DFT results

Calculations on randomly placed interstitial B atoms in Ta [Im-3m] (12.0 per 100 lattice sites) with LDA on PBEsol geometries yield a DOS at EF of 0.97 states/(eV atom).
Calculations on gaseous HfF4(C2H4) (name: (ethylene)tetrafluorohafnium) with r²SCAN-D4//ωB97X-D3(BJ) (remark: not checked against measurements) yield a vertical IP of 11.32 eV, an AIE (cation is a loosely bound fragment complex) of 10.05 eV, an AEA of 1.28 eV and a VDE of the anion of 2.74 eV.
Calculations on gaseous PH2(CF3) (name: (trifluoromethyl)phosphine) with ωB97M-V without VV10//ωB97X-D3(BJ) yield a μ_tot of 1.96 D.
With r²SCAN + harmonic transition-state theory, we obtain for a Si dangling bond backed by two Si and one Ge near the interface of the HfO2/SiO2 stack on Si0.75Ge0.25(001) strained to Si (0.4 Å into the Si0.75Ge0.25 from interface 1, the upper (001) face of Si0.75Ge0.25 against SiO2, total charge 0, reaction: Si-H → bare Si + H in a nearby bond) (remark: one path at one site in one model; only H's modes are counted; no tunnelling; the same calculation in HSE06 missed its lab check) a KIE (kH/kD) of the forward reaction at 125 °C of 1.9 and a KIE (kH/kD) of the forward reaction at 400 °C of 1.6.
With ωB97M-V//ωB97X-D3(BJ), we obtain for the gas-phase dissociative ionization e⁻ + TaI → Ta + I⁺ + 2 e⁻ (remark: not checked against measurements; includes a large, rough spin-orbit shift; a ground state's spin is unsure; an atom's spin-orbit lowering may be too small) an Eth (thermochemical, 0 K) of 12.50 eV.
Calculations on an interstitial B atom in diamond cubic Si [Fd-3m, No. 227] (charge 0, spin 1/2, about Cs symmetry, nucleus: Si with 4 Si at 2.33 to 2.36 Å, 3.26 Å from the atom with the most spin) with r²SCAN on HSE06 geometries (remark: this charge is never the stable one) yield a Voronoi atomic spin population ρ of 0.138 electrons.
Calculations on an In atom (bonded to 6 O; 3.88 Å from the defect) at an O vacancy holding one H (charge +1; as H on metal; the missing O was bonded to 1 In, 1 Ga and 2 Zn; nearest metals Ga at 1.8 Å, Zn at 2.0 Å, Zn at 2.4 Å, In at 2.6 Å and Zn at 3.5 Å) in amorphous In-Ga-Zn oxide (In:Ga:Zn = 2:1:3) with LAK on r²SCAN geometries (remark: such values missed their lab check, which had only other elements; a learned potential made the glass; the sign means little, as η is near 1) yield a C_Q (e²qQ/h) of ¹¹⁵In of 225 MHz.
With r2SCAN, we obtain for Pt5Sr [P6/mmm, No. 191] (after r2SCAN structural relaxation) a Sharvin conductance per unit area through the (0001) plane of 0.662 ×10¹⁵ S/m², a Sharvin conductance per unit area through the (10-10) plane of 0.483 ×10¹⁵ S/m², a Sharvin conductance per unit area through the (11-20) plane of 0.492 ×10¹⁵ S/m² and a Sharvin conductance per unit area through the (10-11) plane of 0.650 ×10¹⁵ S/m².
Calculations on the gas-phase reaction Sb(OMe)3 → SbH(OMe)2 + HCHO with transition-state theory on CCSD(T)//PBE0-D3(BJ) (remark: not checked against measurements) yield a log10[k∞(200 °C)/s⁻¹] of -9.2, a log10[k∞(300 °C)/s⁻¹] of -5.3 and a log10[k∞(400 °C)/s⁻¹] of -2.6.
Calculations on monolayer H-MoSTe (S-Mo-Te from bottom to top) on monolayer WSe2 with AbA CaC stacking (stacking sequence read from the bottom up, capital letters denote anions, lattice-matched by strain) with LDA (remark: not checked against measurements) yield a calculated electronic band gap of 0.24 eV.
Calculations on one N2 molecule in amorphous HfSiO4 (at one cell's bottleneck, in a ring of 4 Hf, 2 Si and 6 O atoms, centred 1.96 Å from the nearest atom of the undisturbed glass, closest contact N to O 2.51 Å, at the transition state) with r²SCAN+rVV10 (remark: a learned potential made the glass) yield a sum of the net Bader charges of the molecule's atoms of -0.06 e, an intramolecular bond length of 1.114 angstrom, a largest atomic displacement u_max (glass atoms only) of 0.57 angstrom and a strain energy of the glass network of 0.50 eV.
With r²SCAN+rVV10, we obtain for free-standing SnO2 in the rutile structure (P42/mnm, (001) slab, thickness = 10 cation layers) (adsorbate-free) (remark: not checked against measurements) a surface stress component parallel to the 4.75 Å lattice vector (positive = tensile) of 2.70 N/m, a tension-positive surface stress at right angles to the cell's 4.75 Å side of 2.70 N/m and an absolute shear surface stress along the 4.75 Å lattice vector of 0.00 N/m.
With optB88-vdW//rev-vdW-DF2, we obtain for the reaction C6H6* → cyclo[CCHCHCHCHCH]* + H* on Si-terminated C54-TiSi2(111) (remark: the same calculation in rev-vdW-DF2 missed its lab check) an ETS − EIS, with the adsorbed reactant as initial state of 1.23 eV and a transition-state energy referenced to the vapor-phase reactant of 0.65 eV.
Calculations on a pseudomorphic Ag overlayer on Au(110) with r²SCAN+rVV10 yield an epitaxial strain vs. relaxed fcc (110) of the film material (tension > 0) of 0.6 %.
Calculations on the reaction GeH4(g) → GeH3* + H* (dissociative adsorption; GeH3 goes to the Ga rest atom and H to the Ga adatom) at an adatom and the nearest rest atom (bare Ga and bare Ga) on clean GaN(0001)-2×2 with Ga adatoms (1.05 nm² cell) with HSE06-D3(BJ)//r²SCAN+rVV10 (remark: not checked against measurements) yield a pre-reaction adsorption energy, negative when bound of -0.67 eV and an energy of the product relative to the separated reactants of -1.88 eV.
Calculations on Cl incorporated on the Se sublattice in zinc-blende SeZn [F-43m, No. 216] (Δμi = 0 for all elements, relative to the elemental phases) with HSE06 (remark: not checked against measurements) yield a formation energy (EF = Eg/2) of -0.04 eV, a stable charge state q at midgap EF of 1 e and a formation energy (charge +1, Fermi level at VBM) of -1.25 eV.
With r²SCAN-D4//ωB97X-D3(BJ), we obtain for the gas-phase reaction HfCl4 + HCOOH → Hf(HCOO)Cl3 + HCl (remark: the same calculation in ωB97M-V missed its lab check on transition metals' reaction enthalpies) a reaction enthalpy ΔHr (298 K) of -2.6 kJ mol⁻¹.
With r2SCAN, we obtain for Zn incorporated on the Si sublattice in CoSi2 [Fm-3m, No. 225] (remark: not checked against measurements) a defect formation energy relative to the lowest-energy Zn site at the Co-rich limit where a native defect becomes spontaneous of 0.00 eV, a defect formation energy relative to the lowest-energy Zn site at the Si-rich limit where a native defect becomes spontaneous of 1.06 eV and a defect formation energy relative to the lowest-energy Zn site, with chemical potentials halfway between their extremes of 0.35 eV.
With transition-state theory on HSE06-D3(BJ)//r²SCAN+rVV10, we obtain for the reaction Hf(NMe2)4 → HfC8H24N4(H)* (in which the surface's O-H bond parts, with what it took from the surface in brackets; Hf(NMe2)4 = tetrakis(dimethylamido)hafnium) at a full inhibitor layer of acetylacetone (enol) (bound by Hacac + OH* → C5H7O2* + H2O; 3.3 per nm²), less one molecule per cell, on amorphous HfO2 with 6.7 OH per nm² (1.19 nm² cell, gas at 10 Pa) (remark: not checked against measurements; from a constrained structure, not a true saddle; one patch of a glass that a learned potential made; the top may be a constrained point on the way into the layer; with estimated vibrations) an Arrhenius activation energy for reaction from the adsorbed state (250 °C) of 0.44 eV, a log10 k_fwd (k_fwd in s⁻¹, adsorbed reactant) at 250 °C of 4.5, a log10 of the reverse rate constant in s⁻¹ at 250 °C of 11.4 and a base-10 logarithm of the per-site forward rate in s⁻¹ at 250 °C, assuming no reverse reaction of -3.7.
Calculations on the band of the symmetric Si-H stretch of SiH3 bonded to Si (one mode per cell) at the reacting site after the step SiH4(g) → SiH3* + H* (at the two atoms of one dimer (bare Si and bare Si)) on clean Si0.75Ge0.25(001)-2×1 (computational cell 2.4 nm² in area) with PBEsol (remark: not checked against measurements; the product may have lower forms; rough, from few k-points) yield an integrated IR absorption intensity per cell, summed over both in-plane polarisations of 99 km/mol.
With HSE06 + Boltzmann transport with a constant mean free path, we obtain for Au2SnY2 [P42/mnm, No. 136] (after r2SCAN structural relaxation) (remark: the same calculation in r2SCAN missed its lab check; so anisotropic that a polycrystal's value can lie far from the mean) an initial slope dρ_H/dB of the ordinary Hall resistivity for B ∥ a at 295 K (negative if electron-like) of -6.97 ×10⁻¹⁰ m³/C, an ordinary weak-field Hall coefficient at 295 K with the field along the c axis (negative for electron-like carriers) of 4.53 ×10⁻¹⁰ m³/C and a low-field ordinary Hall constant at 295 K, averaged over field directions (positive if hole-like) of -3.13 ×10⁻¹⁰ m³/C.
Calculations on an O atom (bonded to 2 In and 1 Zn at 1.96 to 2.09 Å) in amorphous multicomponent oxide with In, Ga and Zn cations in a mole ratio of 2:1:1 (defect-free, melt-quenched sample 4) with r2SCAN (remark: such values missed their lab check; a learned potential made the glass) yield a C_Q(¹⁷O) of 5.19 MHz and a quadrupolar asymmetry parameter ηQ of 0.39.
With ωB97M-V//ωB97X-D3(BJ), we obtain for the gas-phase dissociative electron attachment e⁻ + SiHCl2Br → SiCl2Br + H⁻ (remark: not checked against measurements) an Eth (thermochemical, 0 K) of 3.10 eV.
Calculations on ClF3 on hydroxylated monoclinic ZrO2(-111) with 4.5 bridging OH per nm² (not dissociated, surface concentration 0.75E14 cm-2) with ωB97M-V//r²SCAN+rVV10 (remark: not checked against measurements; at best metastable, as a reacted form is lower in r2SCAN+rVV10) yield an electronic adsorption energy ΔE_ads, exothermic negative of -1.25 eV.
With transition-state theory on HSE06-D3(BJ)//r²SCAN+rVV10, we obtain for H2O adsorbed on a full inhibitor layer of bis(dimethylamino)dimethylsilane (bound by SiMe2(NMe2)2 + H* → SiC4H12N* + C2H7N; 0.7 per nm²) on methyl-functionalized amorphous SiO2 (model of SiOCH) with 2.8 Si-CH3/nm² and 1.4 OH/nm² (at a gas pressure of 10 Pa, in a 1.45 nm² simulation cell) (remark: r2SCAN+rVV10 missed its lab check on layers' densities and losses; one patch of a glass that a learned potential made; the slab may have a lower form) a common logarithm of the fraction of sites occupied by the intact molecule at equilibrium at 250 °C, disregarding reactions of -8.0.
With DLPNO-CCSD(T)/CBS//B3LYP-D4 plus ωB97M-V/SMD solvation, we obtain for OH⁻-induced splitting of the B–O bond in the borosilicate glass model B(OH)F-OSi(OH)3 under aqueous conditions (1 M etchant, 3 more waters treated explicitly, associative channel) (remark: this method missed its lab check; the change with temperature is unreliable) a log₁₀(k_TST/s⁻¹) per bond (80 °C, [etchant] = 1 M) of 3.0.
Calculations on an extra Na atom in amorphous Y2O3 (charge +1, mean over cells) with RPA on r²SCAN's orbitals (remark: not checked against measurements; a learned potential made the glass; from 1 of 2 cells) yield a migration-barrier difference from r2SCAN for moving 10 Å out of the lowest-energy site of 0.01 eV.
Calculations on the gas-phase electron-impact dissociative ionization e + SnHBr → SnH⁺ + Br + 2e with PBE0-D3(BJ)//ωB97X-D3(BJ) (remark: not checked against measurements) yield an Eth (thermochemical, 0 K) of 10.70 eV.
With optB88-vdW//r²SCAN+rVV10, we obtain for the reaction Mo(C6H6)2 → Mo(C6H6)* + C6H6* on clean Co(0001) (0.84 nm² of surface per supercell) (remark: r2SCAN+rVV10 missed its lab check on barriers; a higher saddle may lie on the way; crowded by its periodic images; the adsorbed molecule has a nearly broken bond; the saddle covers only part of the step) a surface reaction barrier starting from the adsorbed state of 0.89 eV.
With r2SCAN, we obtain for Sn-substituted InAs (F-43m, 1.56% Sn occupancy on the In site, 2.8×10²⁰ cm⁻³) (ordered neutral dopants, r2SCAN+rVV10 lattice parameters of the pristine host, spin-orbit coupling neglected) (remark: the same calculation in HSE06 missed its lab check; the Fermi level is uncertain; the sampled k-points may miss some valleys) a Fermi level relative to the valence band maximum of 1.291 eV and a shift of the absorption edge to higher energy of 1.253 eV.
With r²SCAN+rVV10, we obtain for one Pd atom on free-standing graphene with a 555-777 divacancy (adsorption minimum, periodically repeated 70-atom sheet) a Φ (atom side) of 4.29 eV.
With harmonic transition-state theory on rev-vdW-DF2, we obtain for the reaction Ir(EtCp)(cod)* → Ir(cyclo[CCH2CH2CHCHCH2CH2CH])(EtCp)* + H* on Ir(111) (cod: 1,5-cyclooctadiene) (remark: this method missed its lab check on barriers) a 200 °C forward rate constant, log10(k/s⁻¹) of 9.6, a 300 °C forward rate constant, log10(k/s⁻¹) of 10.2, a 400 °C forward rate constant, log10(k/s⁻¹) of 10.6, a log10 of the reverse reaction rate per site in s⁻¹ at unit coverages and 300 °C of -12.4 and a base-10 logarithm of the reactive sticking coefficient at 300 °C of 0.0.